First-principles data

crystal  space group  system  method  remark  result
O4 Ta1 V1 (010)  Cmmm  10.0 Å film  DFT (PBEsol)  -  E_surf 0.62 J/m²
S1 Se1 Zr1  -  two-dimensional crystal  r2SCAN meta-GGA  -  computed largest spacing between adjacent energy levels near the Fermi level 0.966 eV; computed gap between the highest occupied and lowest unoccupied levels 0.966 eV
marcasite-type ruthenium diantimonide  -  neutral Sb-site vacancy, 24-atom cell  r2SCAN meta-GGA  -  average outward displacement of the defect's nearest neighbors 0.081 angstrom; largest host-atom relaxation distance 0.299 angstrom
ordered InAs0.75Sb0.25 (11-20)  P3m1  11.1 Å film  HSE06 hybrid DFT  -  ionisation energy 5.15 eV
Al1 Cu1  P2_1/m  -  DFT (PBEsol)  -  N(E) within ~0.2 eV of EF 0.207 states/eV per atom
C1 Si5  P3m1  Co dopant on a Si site (site 2 of 5), 1 in 20  DFT-LDA  doubtful: it includes the strain energy of another functional's geometry  substitution energy 0.35 eV
LiMgVO4  Cmcm  neutral Mg interstitial, 28-atom cell, from the pure elements  DFT (PBE)  -  ΔEf 0.69 eV
ZnHgSTe  P3m1  -  r2SCAN meta-GGA  -  unit-cell parameter a 4.258 angstrom; cell length c 6.946 angstrom
AlB2-type hafnium diboride (11-20)  P6/mmm  4.7 Å film  DFT (PBEsol)  -  E_surf 3.85 J/m²
Al2 Ga2 S2 Se1 Te1  -  two-dimensional crystal  DFT-LDA  doubtful  ionisation energy 5.47 eV
ordered Mg0.25Zn0.75S  P3m1  As dopant on a S site (site 2 of 4), 6.25% As  optB88-vdW  doubtful: the moment doesn't fit the electron count, so bands are partly filled on this k-mesh  total magnetic moment per cell 0.561 Bohr magnetons; largest local spin magnetic moment μ_spin 0.265 Bohr magnetons
Ge1 Mo2 Si5 V1 (010)  Cm  6.8 Å film  r2SCAN meta-GGA  doubtful  work function Φ 4.16 eV